| formula | symmetry | case | method | remark | result | expt. |
|---|---|---|---|---|---|---|
| Hf5MoRu4 | P4/mmm | (101) surface, 9.5 Å film | vdW-DF-C09 | - | near-Fermi-level density of states (DOS, window half-width ≈ 0.2 eV) 0.613 states/eV per atom | - |
| ordered Hf0.5Ti0.5MoN | Imma | - | AM05 | - | near-Fermi-level density of states (DOS, window half-width ≈ 0.4 eV) 0.497 states/eV per atom | - |
| AgPd2Hf | P4/mmm | Hf-site Sc, substituted fraction x = 1/8 | rev-vdW-DF2 | - | near-Fermi-level density of states (DOS, window half-width ≈ 0.4 eV) 0.345 states/eV per atom | - |
| BaTiF5 | C2/c | neutral F vacancy (site 1 of 3), 42-atom cell, from the pure elements | r2SCAN meta-GGA | - | E_form 6.39 eV | - |
| (110)-oriented Mo4V5 surface | I4/mmm | 19.3-Å-thick slab | HSE06 hybrid DFT | - | theoretical bandgap energy 0.00 eV | - |
| Fe2Ge | I4/mmm | (101) surface, 11.3 Å film | r2SCAN+rVV10 | - | near-Fermi-level density of states (DOS, window half-width ≈ 0.2 eV) 0.533 states/eV per atom; spin polarization P close to the Fermi level -39.03 %; highest spin moment of any atom 2.852 μ_B | - |
| HfLaBa2O6 | C2/m | Hf-site Sc, substituted fraction x = 1/4 | GGA-PBEsol | - | near-Fermi-level density of states (DOS, window half-width ≈ 0.4 eV) 0.844 states/eV per atom | - |
| V2Ta3C5 | I4/mmm | - | GGA-PBEsol | - | formation energy per atom -0.57 eV/atom | - |
| Nb6Mo | C2/m | (100) surface, 5.1 Å film | r2SCAN meta-GGA | - | electron work function 4.05 eV | - |
| SrHI | - | 2D form | HSE06 hybrid DFT | - | ionization potential (IP) 7.17 eV | - |
| ZnSe | P42/mnm | - | revTPSS | - | photon energy at which the absorption coefficient reaches 10 μm⁻¹ 3.157 eV; n at 193 nm 2.365; 193 nm extinction coefficient 2.002 | ZnSe (F-43m): refractive index = 2.4 (infrared) |
| GaSBr | Pmn21 | - | HSE06+D3 | - | theoretical bandgap energy 3.40 eV | - |
| (110)-oriented GaIrFeTi surface | F-43m | 8.4-Å-thick slab | vdW-DF2 | doubtful: it includes the strain energy of another functional's geometry | surface energy σ 1.55 J/m2 | - |
| (11-20)-oriented ordered Cd0.25Hg0.5Zn0.25S surface | P3m1 | 10.1-Å-thick slab | GAM | - | theoretical smallest valence-to-conduction band gap at the same k-point 1.402 eV | - |
| ZrMgO3 | R3c | - | r2SCAN meta-GGA | - | median ħω of optical transitions 9.203 eV | - |
| Ca2Pd | P-62m | (10-10) surface, 13.6 Å film | DFT-LDA | - | near-Fermi-level density of states (DOS, window half-width ≈ 0.2 eV) 0.426 states/eV per atom | - |
| InLa6Ge2 | P-62m | - | mBEEF | - | near-Fermi-level density of states (DOS, window half-width ≈ 0.4 eV) 0.991 states/eV per atom | - |
| ordered Hg0.5Zn0.5S | - | (110) surface slab, with a thickness of about 8 Å, orientation given in the ordered crystal's own axes | HSE06 hybrid DFT | - | theoretical bandgap energy 2.46 eV | - |
| HgCd5Te6 | P31m | - | r2SCAN meta-GGA | - | cell volume per atom 35.3 A^3/atom | - |
| Sr8BaAs6 | R-3 | neutral Ba antisite on the Sr site (12-fold site), supercell of 30 atoms | DD-PBE0 | - | theoretical largest energy gap near the Fermi level 1.133 eV; theoretical HOMO-LUMO gap 1.133 eV | - |
| (110)-oriented Zn2ZrSc surface | P4/mmm | 11.5-Å-thick slab | HSEsol+SOC | doubtful: it includes the strain energy of another functional's geometry | surface energy σ 1.70 J/m2 | - |
| ordered In0.5Ga0.5P0.75As0.25 | Cm | In-site Si (next to 1 As and 3 P), dopant: Si, 25% | DFT-LDA | - | theoretical largest energy gap near the Fermi level 0.529 eV; theoretical HOMO-LUMO gap 0.000 eV | - |
| Y3MgN | - | (10-10) surface slab, ≈8-Å-thick layer, film plane {211} in the underlying cubic frame | HSE06 hybrid DFT | - | theoretical bandgap energy 0.00 eV | - |
| In2CuAu7Sb2 | Fmmm | Au-site Ag (6-fold site), substituted fraction x = 1/14 | DFT-LDA | doubtful: it includes the strain energy of another functional's geometry | substitution energy 0.41 eV | - |